Calculated properties

non-crystalline In-Ga oxide of metal composition In:Ga = 1:2, O atom (bonded to 1 In and 2 Ga at 1.83 to 2.15 Å), quenched, defect-free, sample ID 3; r2SCAN with semicore states (remark: such values missed their lab check; a learned potential made the glass); NQCC C_Q for ¹⁷O 5.95 MHz
initially bare GaAs(110), after adsorbing 8.9 F per nm², removal of one surface atom as GaF3(g), 1.35 nm² cell; rev-vdW-DF2//r2SCAN+rVV10 (remark: not checked against measurements; a rebuilt layer, which a real surface needn't reach; an upper bound); removal energy at the easiest site found, with any ligands taken from the surface 2.11 eV